Computed values

Task: estimate the r²SCAN result for Y2PtCu3 (Pmm2).
Answer: interband ε2 (3 eV) 12 and interband ε2 (5 eV) 5.4